Simulation summary

With PBEsol, we obtain for Zn3Mg3S4Se2 in Cm, No. 8 a mean Zn-site bond distance (CN = 6) of 2.665 angstrom. Calculations on La4PdZnO8 in C2/m with PBE yield a mean Zn-site bond distance (CN = 6) of 2.107 angstrom. Calculations on zinc manganese telluride (ZnMnTe2) in C2/m, No. 12 with PBE yield a mean Zn-site bond distance (CN = 6) of 2.910 angstrom. With PBEsol, we obtain for zinc tin telluride (Zn3Sn2Te5) in C2/m, No. 12 a mean Zn-site bond distance (CN = 6) of 2.911 angstrom.